r2SCAN with HSE06 band edges predicts that the point defect P_i in strontium aluminum phosphide (Sr3Al2P4) (C2/c) (under the most favorable growth conditions for the defect) has an E_form (E_F at midgap) of 1.41 eV.
DFT (r2SCAN) gives the (0001) surface of Ba3CdTa2O9 (P-3m1) (ending in half a plane of Cd over Ba, from the bulk band edges) an electron affinity of 0.1 eV.
DFT (r2SCAN) predicts that C15 ZrIr2(110) surface (ZrIr-terminated, with Ir beneath) has a workfunction of 3.6 eV.
r2SCAN with HSE06 band edges gives Si on B's site in BaAl(BO3)F2 (P-62c) a zero-phonon line for hole capture in charge state -1 of 5.83 eV, a structural relaxation energy after a defect of charge -1 captures a hole of 1.64 eV, a mean phonon energy E_ph for capture of a hole by the -1 charge state of 70 meV, a S (Huang–Rhys, lower bound) for h⁺ capture at q = -1 of 23.4, a classical barrier ΔE_b for non-radiative hole capture in the -1 charge state of 2.68 eV and a vertical emission energy for radiative hole capture by the -1 state of 4.19 eV.